First-principles data

stranskiite (CuZn<sub>2</sub>As<sub>2</sub>O<sub>8</sub>) by DFT (PBE) → ρ 4.75 g/cm^3, signed distance to the hull of all other phases (positive above) 0 meV per atom, cohesive energy 4.02 eV/atom [experimental value: density 5.1 g/cm³ (stranskiite, single crystal, from X-ray cell)]
SrMgPd3Ge in P-6m2 by r2SCAN meta-GGA → ρ 7.31 g/cm^3, cohesive energy 3.96 eV/atom, DOS at the Fermi level 0.30 per eV per atom
ReLiO<sub>4</sub> in Cmcm, No. 63 by r²SCAN+rVV10 → ρ 5.58 g/cm^3, signed distance to the hull of all other phases (positive above) -135 meV per atom, cohesive energy 5.50 eV/atom [experimental value: ReLiO4 (phase not stated): density 4.61 g/cm³]
TcWLi<sub>2</sub>O<sub>6</sub> in R3, No. 146 by r2SCAN meta-GGA → ρ 6.44 g/cm^3, signed distance to the hull of all other phases (positive above) 38 meV per atom, cohesive energy 5.60 eV/atom